Simulation summary

Cd4MnSe4Te (space group I-4), As_Te, 1 out of 4; DFT-PBEsol; calculated widest gap near the Fermi level 0.228 eV; calculated gap between filled and empty levels 0.000 eV
Pb4GeTe5 (space group R-3m); DFT (r2SCAN); lattice constant a 4.531 Å; lattice constant c 55.94 Å; density 7.711 g/cm³; mean distance to the nearest neighbour 3.194 Å; shortest distance between two atoms 3.064 Å